Simulation summary

| Formula | Space group | Theory | Compression modulus [GPa] |
|---|---|---|---|
| LuIrSi3 | I4mm | HSE06 | 147 |